Calculated properties

According to HSE06 hybrid DFT, monoclinic diindium triselenide (In₂Se₃) (space group Cm, no. 8) has a calculated least direct gap of 1.60 eV and a calculated band gap with spin-orbit coupling of 1.20 eV. As measured, In2Se3 (phase not stated) has a smallest direct gap of 1.42 eV (direct) and a band gap of 1.25 eV (298 K).

At the r2SCAN meta-GGA level, triclinic AlNb₃O₆ (space group P1, no. 1) shows a volume of 12.0 Å³/atom.

At the r2SCAN+rVV10 level, cubic CaIrAs (space group P2₁3, no. 198) shows a volume of 21.4 Å³/atom.

According to r2SCAN meta-GGA, Cr5Co3P4 (space group Pm) has an energy of formation of -0.53 eV/atom.

At the r2SCAN meta-GGA level, rhombohedral ScMgNi₅ (space group R3m, no. 160) shows a net moment of 0.18 μB/atom.

According to r2SCAN+rVV10, GeSi2Se6 (space group P-31m) has an energy of formation of -0.32 eV/atom.

According to r2SCAN meta-GGA, cubic Sr₃Sn (space group Pm3̄m, no. 221) has an energy of formation of -0.45 eV/atom.

At the r2SCAN meta-GGA level, trigonal NbNi₂Pd₉ (space group P3̄m1, no. 164) shows a largest atomic moment of 1.25 μB, a magnetisation of 0.00 T, a size of the spin polarisation at Fermi level of 0.00 % and a lead of parallel spins over the best other order of -7 meV per magnetic atom.

According to r2SCAN+DMFT at 600 K with a fixed double counting, paramagnetic, hexagonal VCr₂AlC₂ (space group P6₃/mmc, no. 194) (double counting: fixed, bands: r2scan, kelvin: 600) has a paramagnet's gap by DMFT of 0.0 eV, a paramagnet's largest lasting local moment along one axis by DMFT of 0.60 μB and a largest instantaneous local moment along one axis by DMFT of 2.01 μB.

According to r2SCAN meta-GGA, triclinic GeN (space group P1̄, no. 2) has a volume of 13.7 Å³/atom.

According to r2SCAN meta-GGA, monoclinic VCr₃Ni₃ (space group Pm, no. 6) (NSP calculation) has a calculated band gap of 0.00 eV.

At the r2SCAN meta-GGA level, a trigonal Ge₂TcO₆(21̄1̄2) slab (space group P3̄1m, no. 162) shows a surface energy of 1.76 J/m2.

At the r2SCAN meta-GGA level, tetragonal TiAu₈ (space group I4/mmm, no. 139) shows a density of 17.20 g/cm³, a cohesive energy of 3.67 eV/atom and a states at Fermi level of 0.509 per eV per atom.

At the r2SCAN meta-GGA level, TbMn4Fe8 (space group Fmm2) (remark: 4f moments left out) shows a largest atomic moment of 3.61 μB, a magnetisation of 1.25 T, a size of the spin polarisation at Fermi level of 30 % and a lead of parallel spins over the best other order of -85 meV per magnetic atom.

At the r2SCAN+U+rVV10 level, GaRhO2(SeO3) (space group P212121) (no spin) shows an energy of formation of -1.28 eV/atom.

At the r2SCAN+rVV10 level, monoclinic Mg₃VN₂Se₂ (space group P2₁/c, no. 14) shows a density of 4.01 g/cm³, an energy above competing phases of 125 meV/atom and a states at Fermi level of 0.05 per eV per atom.

At the the RPA on formation and cohesion (on r2SCAN's orbitals) level, orthorhombic ordered Sr₂Hf₀.₅Ti₀.₅O₄ (space group Cmmm, no. 65) shows a cohesive energy by the RPA of 6.01 eV per atom.

According to r2SCAN meta-GGA, ZnPtO2 (space group P42/mmc) has an energy of formation of -0.98 eV/atom.

According to r2SCAN meta-GGA, cubic Fe₈Rh₇Ag (space group Pm3̄m, no. 221) has a density of 9.73 g/cm³, an energy above competing phases of 83 meV/atom, a cohesive energy of 5.02 eV/atom and a states at Fermi level of 0.81 per eV per atom.

According to r2SCAN meta-GGA, hexagonal TiVN₂ (space group P6₃/mmc, no. 194) has a net moment of 0.00 μB/atom.

At the r2SCAN meta-GGA level, an orthorhombic PtIn₃(101) slab (space group Immm, no. 71) shows a surface energy of 0.80 J/m2.

According to r2SCAN+rVV10, triclinic Hf₂WO₇ (space group P1̄, no. 2) (NSP calculation) has a density of 9.09 g/cm³ and a cohesive energy of 7.37 eV/atom.

According to r2SCAN meta-GGA, monoclinic Fe₂TaAl (space group Cm, no. 8) (remark: the magnetic order is undecided) has a largest atomic moment of 3.02 μB, a magnetisation of 0.00 T, a size of the spin polarisation at Fermi level of 0.00 % and a lead of parallel spins over the best other order of -19 meV per magnetic atom.

At the r2SCAN+rVV10 level, MgBe8C3N2 (space group I-4m2) shows a volume of 7.4 Å³/atom.